{"formula": "orthorhombic CuGa2AsSe2", "sg": "Cmc21, no. 36", "xc": "HSEsol", "calculated band gap Eg [eV]": 0.77}
{"formula": "RhPt5", "case": "(100)-oriented film, about 10 Å thick, with Ni for the outermost Pt", "xc": "optB88-vdW", "calculated band gap Eg [eV]": 0.00}
{"formula": "(110)-oriented cubic RhCoZnAl surface", "sg": "F-43m, no. 216", "case": "10.3 Å film", "xc": "PBEsol", "calculated band gap Eg [eV]": 0.00}
{"formula": "(110)-oriented cubic TaIrZn2 surface", "sg": "F-43m, no. 216", "case": "13.1 Å film", "xc": "HISS", "calculated band gap Eg [eV]": 0.00}
{"formula": "(11-20)-oriented rhombohedral YAlCO surface", "sg": "R-3m, no. 166", "case": "5.2 Å film", "xc": "HSEsol", "calculated band gap Eg [eV]": 0.97}
{"formula": "(110)-oriented tetragonal YSc2Al surface", "sg": "P4mm, no. 99", "case": "9.4 Å film", "xc": "HSEsol", "calculated band gap Eg [eV]": 0.00}
{"formula": "triclinic Ag6BiSbS4Se4", "sg": "P1, no. 1", "xc": "sX-LDA", "remark": "doubtful: the gap is so narrow that the bands may be crossed or inverted", "calculated band gap Eg [eV]": 0.10}
{"formula": "ScAuAgGa", "case": "(110)-oriented film, about 9 Å thick, with Zn for the outermost Ag", "xc": "r2SCAN", "calculated band gap Eg [eV]": 0.00}